Compound; Space group; System; Functional; Remark; Result
hexagonal scandium gallium silicide Sc6GaSi; P-6m2, #187; -; DFT (r2SCAN); -; mean density of states in a window of roughly ±0.2 eV centred on EF 1.507 states/eV per atom
orthorhombic CSe; Pnma, #62; -; PBEsol+D3(BJ); doubtful: it relaxed to a cell whose proportions differ from the given one's by over 8%; effective mass of electrons 0.83 m_0
orthorhombic Nb-Co-Al compound NbCo6Al5; Cmmm, #65; -; DFT-PBEsol; -; total magnetic moment per atom 0.17 μB per atom
monoclinic hafnium zirconium titanium silicide HfZrTi2Si8; Pm, #6; +1.6% biaxial strain in the (100) plane; SevenNet-l3i5 (machine-learned potential); -; volume per atom 15.8 Å³ per atom